DFT results

DFT (r2SCAN) predicts that a Zn atom (bonded to 4 O; 3.56 Å from the defect) at an O vacancy with one H 2.9 Å away (charge -1; as H on metal; the missing O was bonded to 4 Zn; the metals nearest to the vacant site are Zn at 1.1 Å, Zn at 1.6 Å, Zn at 2.2 Å, Zn at 3.2 Å and Zn at 3.3 Å) in amorphous multicomponent oxide with In, Ga and Zn cations in a mole ratio of 1:1:4 (remark: such values missed their lab check; a learned potential made the glass; metals trap two of the electrons, and in HSE06 such forms are almost never as stable as charge +1; includes a lasting rearrangement of the glass; the sign means little, as η is near 1) has a quadrupole coupling C_Q of ⁶⁷Zn of -13.2 MHz and a field-gradient asymmetry η of 0.97.
r2SCAN with semicore states gives a Zn atom (bonded to 4 O at 1.95 to 2.00 Å) in amorphous Ga-Zn oxide (Ga:Zn = 1:5) (defect-free, quenched sample 7) (remark: such values missed their lab check; a learned potential made the glass) a quadrupole coupling C_Q of ⁶⁷Zn of -15.6 MHz.
LAK on r2SCAN geometries gives a Zn atom (bonded to 4 O; 3.47 Å from the defect) at an O vacancy holding one H (charge +1; as H on metal; the missing O was bonded to 4 Zn; nearest metals Zn at 1.9 Å, Zn at 1.9 Å, Zn at 2.0 Å, Zn at 2.5 Å and Zn at 3.5 Å) in amorphous InZnO_x (In/Zn = 1/2) (remark: such values missed their lab check; a learned potential made the glass) a quadrupole coupling C_Q of ⁶⁷Zn of -22.7 MHz.
r2SCAN with semicore states gives a Zn atom (bonded to 4 O at 1.94 to 2.03 Å) in amorphous Ga-Zn oxide (Ga:Zn = 1:2) (defect-free, quenched sample 4) (remark: such values missed their lab check; a learned potential made the glass; the sign means little, as η is near 1) a quadrupole coupling C_Q of ⁶⁷Zn of 15.9 MHz.
DFT (r2SCAN) gives a Zn atom (neighbours O at 1.99, 2.01, 2.04, 2.06 and 2.36 Å; nearest metal Ga at 2.97 Å; 3.09 Å from the defect) at interstitial H (charge +1; as a hydroxyl; nearest metals Ga at 2.4 Å, Ga at 2.4 Å, Ga at 2.5 Å, Ga at 2.9 Å and Zn at 3.1 Å) in amorphous GaZnO_x (Ga/Zn = 5/1) (remark: such values missed their lab check; a learned potential made the glass) a quadrupole coupling C_Q of ⁶⁷Zn of 12.0 MHz and a field-gradient asymmetry η of 0.23.
LAK on r2SCAN geometries predicts that a Zn atom (bonded to 4 O; 3.54 Å from the defect) at interstitial H (charge -1; as H on metal; nearest metals Zn at 1.6 Å, Zn at 1.7 Å, Zn at 2.9 Å, Zn at 3.2 Å and Zn at 3.2 Å) in amorphous InZnO_x (In/Zn = 1/5) (remark: such values missed their lab check; a learned potential made the glass; usually not the lowest form at this charge; includes a lasting rearrangement of the glass; the sign means little, as η is near 1) has a quadrupole coupling C_Q of ⁶⁷Zn of -12.1 MHz.
DFT (r2SCAN) gives a Zn atom (bonded to 4 O; 3.19 Å from the defect) at an O vacancy with one H 4.1 Å away (charge -1; as H on metal; the missing O was bonded to 2 In and 2 Zn; the metals nearest to the vacant site are Zn at 1.6 Å, In at 1.8 Å, In at 2.5 Å, In at 3.1 Å and Zn at 3.3 Å) in amorphous In-Zn oxide (In:Zn = 1:1) (remark: such values missed their lab check; a learned potential made the glass; metals trap two of the electrons, and in HSE06 such forms are almost never as stable as charge +1) a quadrupole coupling C_Q of ⁶⁷Zn of 16.8 MHz and a field-gradient asymmetry η of 0.16.